DFT results

| Formula | System | Method | Remark | Result |
|---|---|---|---|---|
| single N-for-O substitution in amorphous-phase InGaZnO4 | at an O site originally bonded to Ga at 1.84 Å, Zn at 1.96 Å, In at 2.19 Å | HSE06 (relaxed in HSE06) | a learned potential made the glass; not checked against measurements, and a related check on crystals missed; one site in one model; includes a lasting rearrangement of the glass | (+/0) charge transition level below the CBM 1.25 eV; (0/−) charge transition level below the CBM 0.44 eV; (+/−) charge transition level above the VBM 1.79 eV; (+/0) charge transition level above the VBM 1.38 eV; (0/−) charge transition level above the VBM 2.19 eV |
| H_O in a-GaZnO (Ga:Zn = 1:5) | mean over sites | HSE06 (relaxed in HSE06) | a learned potential made the glass; not checked against measurements; the RPA puts such levels lower in energy; some of its traps are shallow in r2SCAN, and may ionise in a larger cell | (+/−) charge transition level below the CBM -0.54 eV; energy of the conduction band minimum relative to the (+1/-1) transition level, after any downhill hop at each charge -0.61 eV |
| interstitial H in amorphous In-Ga-Zn oxide (In:Ga:Zn = 1:2:1) | 171-atom sample no. 1 | HSE06 | a learned potential made the glass; not checked against measurements; the RPA puts such levels lower in energy | charge transition level ε(+1/-1) below the CBM using the lowest-energy site of each charge state (-1 state restricted to the hydride) -0.64 eV; defect level +1/-1 below E_C (positive = below the CBM), with each charge state at its minimum-energy site -0.55 eV |
| interstitial H in amorphous In-Ga-Zn oxide (In:Ga:Zn = 4:1:1) | 174-atom sample no. 6 | HSE06 (relaxed in HSE06) | a learned potential made the glass; not checked against measurements; the RPA puts such levels lower in energy | charge transition level ε(+1/-1) below the CBM using the lowest-energy site of each charge state (-1 state restricted to the hydride) -1.27 eV; defect level +1/-1 below E_C (positive = below the CBM), with each charge state at its minimum-energy site -0.54 eV |